Calculations on a (101̄4)-oriented surface of InScO₃ in R3c, no. 161 with r²SCAN yield a surface energy per unit area of 1.6 J m⁻².

With r2SCAN+DMFT at 600 K with no U on the anions, we obtain for TiHfN₂ in P4/mmm, no. 123 a DMFT optical conductivity integrated up to 0.5 eV, normalized to the band-structure value of 89 %, a DMFT luminous transmittance of a 10 nm thick metallic film of 67 %, a flat-surface solar absorptivity calculated by DMFT of 24 %, an α(5000 nm) from DMFT of 73.6 per μm, a reflectance at a wavelength of 5000 nm from dynamical mean-field theory of 97 % and an E_g from paramagnetic DMFT optics of 0.0 eV.